Compound & Symmetry & Theory & Remark & Energy of mixing from Pt5Ni and Pt5Pd in the Amm2 structure [meV/atom] \\
\hline
Pt10NiPd & Cm & PBEsol & doubtful: the cells may differ in a second way, such as a distortion that only some of them made, so their differences needn't come from the stated change & 18.97 \\